DFT results

Calculations on a Cd atom occupying an In lattice site (CdIn) in Cu1 Fe2 In1 Se4 (space group I-42m) (1/4 substitution) with DFT (PBEsol) yield a N(E) within ~0.4 eV of E_F of 0.677 states/eV per atom, a total spin magnetic moment of the cell of 0.001 Bohr magnetons and a maximum local spin moment of 2.870 Bohr magnetons. Calculations on the (10-10) surface of ScNb2B6 (space group P6/mmm) (9.3 Å film) with hybrid DFT (HSE06) (remark: doubtful: it includes the strain energy of another functional's geometry) yield a surface energy of 3.91 J m-2. With DFT-LDA, we obtain for Ga3 Ge1 Pb2 Sr3 Zn6 (space group Fmm2) (remark: doubtful: it includes the strain energy of another functional's geometry) an E_form of -0.31 eV/atom. Calculations on a neutral Ni-on-Mg antisite in Mg6NiO8 (space group Fm-3m) (30-atom cell) with DFT (r2SCAN) yield a total spin magnetic moment of the cell of 2 Bohr magnetons and a maximum local spin moment of 1.671 Bohr magnetons.